DFT (PBE) predicts that B2 RuZr in Pm-3m has a density of states within about 0.2 eV of the Fermi level of 0.324 states/eV per atom and a mean Fermi velocity of 6.484 10⁵ m/s.